First-principles data

Q: What does DFT (r2SCAN) give for the (010) surface plane of Li3OsO4 [C2/m] (4.3 Å slab) (remark: not the ground state)?
A: The surface energy is 1.57 J/m².

Task: estimate the r2SCAN+D3(BJ) result for the (010) surface of CuSbSe [Pnma] (6.1 Å film).
Answer: surface energy 0.53 J/m²

Q: What does DFT (r2SCAN) give for the (001) surface of BaSiSe3 [C2/m] (16.0 Å film)?
A: The surface energy is 0.16 J/m².

Task: estimate the hybrid DFT (HSE06) result for the (11-20) surface of MgCd3SeTe3 [P3m1] (11.3 Å film).
Answer: surface energy 0.23 J/m²

Q: What does SevenNet-0 (machine-learned potential) give for the (100) surface plane of SrNiSiN [P4/nmm] (7.5 Å slab)?
A: The surface energy is 0.85 J/m².

Task: estimate the PET-OMAD-S (machine-learned potential) result for the (100) surface plane of TiIrAl2 [I-4m2] (9.7 Å slab).
Answer: surface energy 1.80 J/m²

Q: What does MACE-MPA-0+D3(BJ) (machine-learned potential) give for the (110) surface plane of KLiMgO2 [C2/m] (9.5 Å slab)?
A: The surface energy is 1.49 J/m².

Task: estimate the DFT-PBEsol result for the (001) surface plane of AuSbS2 [P-1] (11.9 Å slab).
Answer: surface energy 0.22 J/m²

Q: What does SevenNet-0 (machine-learned potential) give for the (001) surface of TiCoAl [Cmcm] (4.0 Å film)?
A: The surface energy is 1.91 J/m².

Q: What does r2SCAN+rVV10 give for the (101) surface of Y5NiAu4 [P4/mmm] (6.9 Å film)?
A: The surface energy is 1.39 J/m².

Task: estimate the DFT (LDA) result for the (001) surface of Rb2CuCl2Br2 [Cmce] (7.1 Å film) (remark: doubtful: it includes the strain energy of another functional's geometry).
Answer: surface energy 0.21 J/m²

Task: estimate the HISS result for the (001) surface plane of Rb [I4/mmm] (16.0 Å slab) (remark: doubtful: it includes the strain energy of another functional's geometry).
Answer: surface energy 0.09 J/m²

Task: estimate the DFT (LDA) result for the (010) surface of Sc3In2Se6 [C2/m] (5.8 Å film) (remark: doubtful: it includes the strain energy of another functional's geometry).
Answer: surface energy 1.02 J/m²

Task: estimate the BLYP result for the (001) surface plane of MoSi2 [Pnma] (16.7 Å slab) (remark: doubtful: it includes the strain energy of another functional's geometry).
Answer: surface energy 2.06 J/m²

Q: What does SevenNet-0 (machine-learned potential) give for the (100) surface plane of SnPtO4 [Cmmm] (13.1 Å slab)?
A: The surface energy is 0.86 J/m².

Q: What does PET-OMAD-S (machine-learned potential) give for the (110) surface plane of Al [I4/mmm] (22.0 Å slab) (remark: doubtful)?
A: The surface energy is 1.07 J/m².
In the lab, Al (Fm-3m) shows a mean surface energy of 1.08 J/m² (solid at melting point).